Simulation summary

N adatom on Mo(110) precovered with 10.7 CO per nm², 1.12 nm² cell / rev-vdW-DF2 / adsorbate net charge from Bader charge analysis -1.11 e / ΔΦ (after minus before adsorption) -0.04 eV / highest adsorbate normal-mode frequency (harmonic approximation) 569 cm^-1
Si2Cl6 adsorbed on Co/Si-terminated CoSi(100) precovered with 0.6 iPr-dad per nm², 1.56 nm² cell, iPr-dad: 1,4-diisopropyl-1,4-diazabutadiene / rev-vdW-DF2 (remark: an adsorbed state may be short-lived) / adsorbate net charge from Bader charge analysis -0.78 e / ΔΦ (after minus before adsorption) 0.51 eV / highest adsorbate normal-mode frequency (harmonic approximation) 536 cm^-1
HCO on Ru(0001) with 1.3 chd nm⁻² preadsorbed, 1.59 nm² cell, chd: 1,3-cyclohexadiene / rev-vdW-DF2 (remark: an adsorbed state may be short-lived; the search may have missed a lower arrangement of the layer) / adsorbate net charge from Bader charge analysis -0.51 e / ΔΦ (after minus before adsorption) -0.02 eV / highest adsorbate normal-mode frequency (harmonic approximation) 2812 cm^-1
adsorbed Rh(cyclo[CH$_{2}$CH$_{2}$CHCHCH$_{2}$CHCHCH])Cp on the Rh(100) slab / rev-vdW-DF2 (remark: an adsorbate's ring lies on the surface, and has nearly left its metal) / adsorbate net charge from Bader charge analysis -0.28 e / work function change upon adsorption at one adsorbate per 1.82 nm² -1.07 eV / highest adsorbate normal-mode frequency (harmonic approximation) 3101 cm^-1
Ru(OH) adsorbate on the Al/Ru-terminated RuAl(110) facet / rev-vdW-DF2 / adsorbate net charge from Bader charge analysis -0.66 e / work function change upon adsorption at one adsorbate per 1.01 nm² 0.14 eV / highest adsorbate normal-mode frequency (harmonic approximation) 3675 cm^-1
Al/Cu-terminated θ-CuAl$_{2}$(101) with adsorbed cyclo[CCHCH$_{2}$CHCHCHCHCH] / rev-vdW-DF2 / adsorbate net charge from Bader charge analysis -1.52 e / work function change upon adsorption at one adsorbate per 1.41 nm² -0.36 eV / highest adsorbate normal-mode frequency (harmonic approximation) 3043 cm^-1
O$_{2}$ adsorbed on the clean m-ZrO$_{2}$(001) surface, coverage 0.93 per nm², intact / r2SCAN+rVV10 (remark: the surface is metastable, as it has a lower form) / Q$_{Bader}$(adsorbate), net -0.03 e / ΔE$_{vac}$ on adsorption -0.26 eV / adsorbate magnetic moment, Hirshfeld spin analysis, magnitude 1.92 μB
SiH2CH3 adsorbed on Si-terminated Mo3Si(110) precovered with 8.9 Si per nm², 1.35 nm² cell / rev-vdW-DF2 / adsorbate net charge from Bader charge analysis 0.25 e / ΔΦ (after minus before adsorption) -0.35 eV / highest adsorbate normal-mode frequency (harmonic approximation) 3025 cm^-1
CH$_{3}$CH on Al-terminated ZrAl$_{3}$(110) with the ZrAl₃-type (D0₂₃) structure / rev-vdW-DF2 / adsorbate net charge from Bader charge analysis -1.38 e / work function change upon adsorption at one adsorbate per 1.47 nm² 0.07 eV / highest adsorbate normal-mode frequency (harmonic approximation) 2948 cm^-1
H$_{2}$ on anatase TiO$_{2}$(101) fluorinated to 5.2 nm⁻² terminal F plus 5.2 nm⁻² bridging F, coverage 0.86 per nm², intact / r2SCAN+rVV10 / Q$_{Bader}$(adsorbate), net 0.01 e / ΔE$_{vac}$ on adsorption -0.01 eV